DFT results

Compound & System & Theory & Remark & Thermodynamic charge transition level ε(+1/0) relative to the valence band maximum of monolayer WS2 [eV] \\
\hline
S-vacancy–2F complex near the interface of an amorphous HfO2 overlayer on monolayer WS2 & within 1L WS2, 1.5 Å away from interface no. 1 & HISS & one site in one model; a metastable level in HSE06; includes a wider rearrangement of the stack; the same calculation in HSE06 missed its lab check & 0.09 \\